At the PET-OMat-S (machine-learned potential) level, BiIn₃ (space group Fm3̄m) (on the lattice of Li3Bi) shows a C11 of 243.6 GPa, a C12 of 255.5 GPa and a C44 of 57.89 GPa.
At the PET-OMat-S (machine-learned potential) level, Ru (space group Im-3m) (remark: doubtful: the cell is unstable against strain in DFT) shows a C11 of -22.63 GPa, a C12 of 362.5 GPa and a C44 of 141.4 GPa.
According to PET-MAD-S 1.6 (machine-learned potential), Ag2HgBi (space group F-43m) has a C11 of 55.77 GPa, a C12 of 72.35 GPa and a C44 of -7.46 GPa.
According to SevenNet-l3i5 (machine-learned potential), RhMgP₂ (space group R3m) has a C11 of 94.45 GPa, a C12 of 102.1 GPa, a C13 of 90.89 GPa, a C33 of 98.21 GPa and a C44 of -16.97 GPa.
At the PET-OMat-S (machine-learned potential) level, BiCuLi (space group F4̄3m) shows a C11 of 37.58 GPa, a C12 of 44.32 GPa and a C44 of -17.72 GPa.
According to DFT-PBEsol, ZrSi₅N₈ (space group I4̄) (remark: doubtful: the cell is unstable against strain in DFT) has a C11 of 66.33 GPa, a C12 of 464.0 GPa, a C13 of 181.9 GPa, a C33 of 244.1 GPa and a C44 of 109.1 GPa.
At the MACE-MPA-0 (machine-learned potential) level, ZnPbSSe (space group P3m1) (remark: doubtful: the cell is unstable against strain in DFT) shows a C11 of 61.53 GPa, a C12 of 25.30 GPa, a C13 of 13.10 GPa, a C33 of 33.93 GPa and a C44 of -8.88 GPa.
According to SevenNet-l3i5 (machine-learned potential), ScYBi₂O₆ (space group P3m1) has a C11 of 142.4 GPa, a C12 of 169.6 GPa, a C13 of 101.8 GPa, a C33 of 161.7 GPa and a C44 of 52.71 GPa.
At the PET-MAD-S 1.6 (machine-learned potential) level, Cu₂Nb (space group P6₄22) shows a C11 of 255.7 GPa, a C12 of 146.4 GPa, a C13 of 93.06 GPa, a C33 of 245.6 GPa and a C44 of -107.5 GPa.
Experimentally, Pt (Fm-3m) has a C11 of 347 GPa (fcc), a C12 of 250.7 GPa (cubic, single crystal) and a C44 of 76.5 GPa (fcc). According to GFN1-xTB (tight binding), platinum has a C11 of 196.4 GPa, a C12 of 191.8 GPa and a C44 of -23.25 GPa.
According to MACE-MPA-0 (machine-learned potential), TiSnPb₂O₆ (space group P4mm) has a C11 of 223.4 GPa, a C12 of 62.81 GPa, a C13 of 67.90 GPa, a C33 of 70.33 GPa and a C44 of -41.66 GPa.
According to PET-OMat-S (machine-learned potential), Cu₂BaSe₂ (space group I4/mmm) has a C11 of 102.5 GPa, a C12 of 25.37 GPa, a C13 of 37.12 GPa, a C33 of 95.79 GPa and a C44 of -35.93 GPa.